DFT results

| Formula | System | Functional | Remark | Total energy of the uncleaved crystal at matching strain relative to that of undeformed monoclinic bulk (space group P21/c) [meV per cation] |
|---|---|---|---|---|
| a free-standing (001) film of 6 cation layers cut from polar orthorhombic (Pca21) ZrO2 | polar axis c, at -1.5% biaxial strain, bare, faces named by its polarization as cut | PBEsol on r²SCAN+rVV10 geometries | not checked against measurements | 66.6 |